Calculated properties

Task: estimate the DFT-r2SCAN result for wurtzite Al0.75Sc0.25N doped with 16.7% La on the cation sites ((0001) film, -3% biaxial strain, one Al28Sc12La8N48 SQS) (remark: not checked against measurements).
Answer: vL along c at constant D 7.95 km/s

Task: estimate the r2SCAN+rVV10 result for wurtzite Ga0.75Sc0.25N doped with 50% Al on the cation sites (stress-free, Al24Sc12Ga12N48 SQS supercell, one configuration) (remark: not checked against measurements).
Answer: vL along c at constant D 8.52 km/s

Task: estimate the DFT-PBEsol result for wurtzite GaN doped with 16.7% Y on the cation sites ((0001) film, -2% biaxial strain, one Ga40Y8N48 SQS) (remark: not checked against measurements).
Answer: vL along c at constant D 7.18 km/s

Q: What does r2SCAN+rVV10 give for w-Zn0.67Mg0.33O with 12.5% Ga and 6.25% compensating vacancies on the cation sublattice (stress-free, Zn23Mg16Ga6O48 SQS supercell, one configuration) (remark: not checked against measurements)?
A: The vL along c at constant D is 6.13 km/s.

Task: estimate the DFT-r2SCAN result for wurtzite AlN doped with 25% Sc on the cation sites ((0001) film, 0% biaxial strain, one Al36Sc12N48 SQS) (remark: not checked against measurements).
Answer: vL along c at constant D 9.38 km/s

Q: What does r2SCAN+rVV10 give for wurtzite AlN co-doped with Zn (16.7% of cation sites) and Ti (16.7% of cation sites) ((0001) film, 0% biaxial strain, one Al32Zn8Ti8N48 SQS) (remark: not checked against measurements)?
A: The vL along c at constant D is 9.11 km/s.

Task: estimate the DFT (LDA) result for wurtzite Al0.67Sc0.33N doped with 16.7% Y on the cation sites ((0001) film, -2% biaxial strain, one Al24Sc16Y8N48 SQS) (remark: not checked against measurements).
Answer: vL along c at constant D 7.72 km/s

Task: estimate the r2SCAN+rVV10 result for wurtzite ZnO doped with 33.3% Mg on the cation sites (stress-free, Zn32Mg16O48 SQS supercell, one configuration) (remark: not checked against measurements).
Answer: vL along c at constant D 6.86 km/s

Q: What does r2SCAN+rVV10 give for wurtzite Al0.67Sc0.33N doped with 16.7% Ga on the cation sites ((0001) film, +3% biaxial strain, one Al24Sc16Ga8N48 SQS) (remark: not checked against measurements)?
A: The vL along c at constant D is 7.95 km/s.

Q: What does DFT (LDA) give for wurtzite Al0.75Sc0.25N doped with 8.33% Y on the cation sites ((0001) film, +3% biaxial strain, one Al32Sc12Y4N48 SQS) (remark: not checked against measurements)?
A: The vL along c at constant D is 8.03 km/s.

Q: What does r2SCAN+rVV10 give for wurtzite AlN doped with Y (8.33% of all cation sites), with the dopants filling adjacent c-planes in sequence (supercell of Al44Y4N48, σij = 0 for all components)?
A: The vL along c at constant D is 10.13 km/s.

Task: estimate the DFT (LDA) result for wurtzite GaN doped with 16.7% Sc on the cation sites ((0001) film, -2% biaxial strain, one Ga40Sc8N48 SQS) (remark: not checked against measurements).
Answer: vL along c at constant D 7.88 km/s

Q: What does DFT (LDA) give for wurtzite-structure ZnO ((0001) epitaxial film, in-plane biaxial strain -1%) (remark: not checked against measurements)?
A: The vL along c at constant D is 6.78 km/s.

Task: estimate the DFT-PBEsol result for wurtzite GaN co-doped with Zn (12.5% of cation sites) and W (4.17% of cation sites) (stress-free, Ga40Zn6W2N48 SQS supercell, one configuration) (remark: not checked against measurements).
Answer: vL along c at constant D 7.27 km/s

Q: What does DFT-HSE06 give for Mg-doped wurtzite Al0.67Sc0.33N with 12.5% cation substitution and compensating N vacancies on 4.17% of N sites (stress-free, Al26Sc16Mg6N46 SQS supercell, one configuration)?
A: The vL along c at constant D is 8.13 km/s.

Task: estimate the DFT-r2SCAN result for wurtzite AlN co-doped with Ca (8.33% of cation sites) and Hf (8.33% of cation sites) ((0001) film, +2% biaxial strain, one Al40Ca4Hf4N48 SQS) (remark: not checked against measurements).
Answer: vL along c at constant D 8.57 km/s

Q: What does DFT-PBEsol give for wurtzite AlN co-doped with In (4.17% of cation sites) and Y (4.17% of cation sites) (stress-free, Al44In2Y2N48 SQS supercell, one configuration)?
A: The vL along c at constant D is 9.88 km/s.

Q: What does r2SCAN+rVV10 give for wurtzite AlN with In on 25% of the cation sites, with the dopants confined to every second basal plane (stress-free, Al36In12N48 cell)?
A: The vL along c at constant D is 9.12 km/s.

Q: What does DFT-PBEsol give for wurtzite AlN co-doped with Zn (8.33% of cation sites) and Ti (8.33% of cation sites) ((0001) film, +3% biaxial strain, one Al40Zn4Ti4N48 SQS) (remark: not checked against measurements)?
A: The vL along c at constant D is 8.93 km/s.

Task: estimate the DFT-r2SCAN result for wurtzite AlN co-doped with Ca (16.7% of cation sites) and Zr (16.7% of cation sites) ((0001) film, +2% biaxial strain, one Al32Ca8Zr8N48 SQS) (remark: not checked against measurements).
Answer: vL along c at constant D 7.90 km/s

Task: estimate the DFT (LDA) result for wurtzite AlN with In on 25% of the cation sites (stress-free, one quasi-random Al36In12N48 cell).
Answer: vL along c at constant D 8.87 km/s

Task: estimate the DFT-PBEsol result for wurtzite AlN co-doped with Mg (8.33% of cation sites) and Ti (8.33% of cation sites) ((0001) film, +1% biaxial strain, one Al40Mg4Ti4N48 SQS) (remark: not checked against measurements).
Answer: vL along c at constant D 9.62 km/s

Task: estimate the DFT-PBEsol result for wurtzite GaN co-doped with Li (4.17% of cation sites) and Zr (8.33% of cation sites) (stress-free, Ga42Zr4Li2N48 SQS supercell, one configuration) (remark: not checked against measurements).
Answer: vL along c at constant D 7.38 km/s

Task: estimate the r2SCAN+rVV10 result for wurtzite AlN co-doped with Mg (6.25% of cation sites) and W (2.08% of cation sites) (stress-free, Al44Mg3WN48 SQS supercell, one configuration).
Answer: vL along c at constant D 10.31 km/s

Task: estimate the DFT (LDA) result for anion-substituted wurtzite Al0.75Sc0.25N with 4.17 C and 4.17 O atoms per 100 anion sites (stress-free, Al36Sc12C2N44O2 SQS supercell, one configuration).
Answer: vL along c at constant D 8.96 km/s

Q: What does DFT-PBEsol give for Na-doped wurtzite ZnO with 4.17% cation substitution and compensating O vacancies on 2.08% of O sites (stress-free, Zn46Na2O47 SQS supercell, one configuration) (remark: not checked against measurements)?
A: The vL along c at constant D is 6.10 km/s.

Q: What does DFT (LDA) give for wurtzite GaN doped with 8.33% La on the cation sites ((0001) film, +3% biaxial strain, one Ga44La4N48 SQS) (remark: not checked against measurements)?
A: The vL along c at constant D is 7.18 km/s.

Q: What does DFT (LDA) give for wurtzite AlN with Ca on 16.7% of the cation sites and Zr on 16.7% of the cation sites (stress-free, one quasi-random Al32Ca8Zr8N48 cell)?
A: The vL along c at constant D is 8.02 km/s.

Task: estimate the DFT (LDA) result for w-AlN with 6.25% Si and 2.08% compensating vacancies on the cation sublattice ((0001) film, +1% biaxial strain, one Al44Si3N48 SQS) (remark: not checked against measurements).
Answer: vL along c at constant D 10.61 km/s

Task: estimate the r2SCAN+rVV10 result for wurtzite AlN with In on 8.33% of the cation sites ((0001) film at 0% biaxial strain, one quasi-random Al44In4N48 cell) (remark: not checked against measurements).
Answer: vL along c at constant D 10.31 km/s

Q: What does DFT-r2SCAN give for wurtzite AlN with Er on 16.7% of the cation sites (stress-free, one quasi-random Al40Er8N48 cell)?
A: The vL along c at constant D is 8.31 km/s.

Q: What does DFT (LDA) give for wurtzite Al0.67Sc0.33N doped with 16.7% La on the cation sites ((0001) film, +3% biaxial strain, one Al24Sc16La8N48 SQS) (remark: not checked against measurements)?
A: The vL along c at constant D is 6.97 km/s.